{"compound": "Ir27AuRh4", "space_group": "#65", "method": "HSEsol", "density of electronic states g(E) within roughly 0.4 eV on either side of the Fermi level [states/eV per atom]": 0.704}